DFT (PBEsol) predicts that NaBeAs [P4/nmm] has a θD^el of 388.9 K.

GAM predicts that Rb2AuCl [R-3m] has a θD^el of 121.6 K.

DFT (PBEsol) predicts that Sc5Ir [C2/m] has a θD^el of 316.2 K.

DFT (PBEsol) gives Mo3Al5 [Cmmm] a θD^el of 480.5 K.

DFT (PBEsol) gives La2TeH4 [R-3m] a θD^el of 341.3 K.

DFT (PBEsol) predicts that CaYC4 [Cmmm] has a θD^el of 461.2 K.

SevenNet-l3i5 (machine-learned potential) gives AgGaSTe [I212121] a θD^el of 174.1 K.

optB88-vdW gives CsKH2 [R3m] a θD^el of 195.9 K.

DFT (PBEsol) predicts that HfTi2Ru [P4/mmm] has a θD^el of 366.8 K.

DFT (PBEsol) predicts that MgP4 [P2_1/c] has a θD^el of 471.4 K.

PET-OMat-S (machine-learned potential) gives Ga4PNSb2 [Amm2] a θD^el of 260.1 K.

DFT (PBEsol) predicts that ZrPd2Ag [I4/mmm] has a θD^el of 338.4 K.

DFT (PBEsol) gives ZrHfN2 [Pmmn] a θD^el of 579.9 K.

DFT (PBEsol) gives Ti2GaSn [I-4m2] a θD^el of 403.6 K.

DFT (PBEsol) predicts that Sn2Ge3 [R3m] has a θD^el of 262.8 K.

AM05 predicts that SrAuSb [P-6m2] has a θD^el of 203.4 K.